DFT results

We ran one-shot HSE06 on r²SCAN+rVV10 orbitals and geometries on a freestanding rutile-type GeO2 (P42/mnm) nanosheet with (110) faces and a thickness of 6 cation layers (2×1, bare, 1 Hf for Ge per cell (36 Å²), dopants in the cation layer just beneath the outermost one) (remark: the same calculation in r2SCAN+rVV10 missed its lab check) and found that its segregation energy from the film's middle (negative if favorable) is -0.201 eV per Hf.